First-principles data

Q: What does RPBE give for silicon carbide (SiC) (F$\bar{4}$3m) (equitriaxial tensile stress state) (remark: not checked against measurements)?
A: The ideal hydrostatic tensile strength (first peak of the true stress) is 35.3 GPa and the engineering mean linear strain at the peak stress is 16 %.